Calculated properties

Crystal; Space group; System; Theory; First-shell La bond distance (max.) [Å]
LiLaIn₆; P4/mmm, tetragonal; +3% strain applied along the [110] axis; PBEsol; 3.385
LaAg₂; Imma, orthorhombic; -; PBEsol; 3.630